Computed values

With rev-vdW-DF2, we obtain for VPd2 intermetallic (space group Immm) (under biaxial strain of +2% in the (010) plane) a density of states within about 0.2 eV of the Fermi energy of 0.866 states/eV per atom and an average Fermi velocity of 3.742 10⁵ m/s.

With r²SCAN, we obtain for TaPt2Ni intermetallic (space group I4/mmm) (+3% strain applied along the [001] axis) a density of states within about 0.2 eV of the Fermi energy of 0.393 states/eV per atom, an average Fermi velocity of 5.262 10⁵ m/s, an E_strain of 10.25 meV atom⁻¹ and an axial stress under uniaxial loading (tensile positive) of 7.773 GPa.

With TM, we obtain for Ta4Pd intermetallic (space group Fmmm) (cell parameters taken from Ta4Ni) a density of states within about 0.2 eV of the Fermi energy of 1.010 states/eV per atom.

Calculations on Sc3RuCoGa4 intermetallic (space group P-6) with WC yield a density of states within about 0.2 eV of the Fermi energy of 0.609 states/eV per atom.

With r²SCAN, we obtain for the hafnium tungsten ruthenium silicide Hf2WRu3Si3 (space group Amm2) a density of states within about 0.2 eV of the Fermi energy of 0.543 states/eV per atom.

With MS-B86bl, we obtain for the hafnium tungsten titanium silicide HfWTi2Si4 (space group Pmm2) a density of states within about 0.2 eV of the Fermi energy of 0.431 states/eV per atom.

With r2SCAN+SOC, we obtain for ZrSc2Ti3Sn3 intermetallic (space group Amm2) a density of states within about 0.2 eV of the Fermi energy of 1.088 states/eV per atom.

Calculations on Zr6PtSe2 (space group P-62m) with optPBE-vdW yield a density of states within about 0.2 eV of the Fermi energy of 0.537 states/eV per atom.

Calculations on Sc4RhCu2Al intermetallic (space group R-3m) with GGA-PBEsol yield a density of states within about 0.2 eV of the Fermi energy of 0.627 states/eV per atom.

With OFR2, we obtain for LaPtPdIn2 intermetallic (space group P4/nmm) (remark: doubtful) a density of states within about 0.2 eV of the Fermi energy of 0.679 states/eV per atom.

Calculations on the molybdenum silicide Mo2Si (space group P-31m) (under biaxial strain of +0.75% in the (0001) plane) with GGA-PBEsol yield a density of states within about 0.2 eV of the Fermi energy of 0.444 states/eV per atom, an E_strain of 0.653 meV atom⁻¹ and an average in-plane stress (tensile positive) of 0.979 GPa.

Calculations on AgScInAl (space group Pmmm) (+1.5% uniaxial strain along [010]) with WC yield a density of states within about 0.2 eV of the Fermi energy of 0.547 states/eV per atom and an average Fermi velocity of 5.953 10⁵ m/s.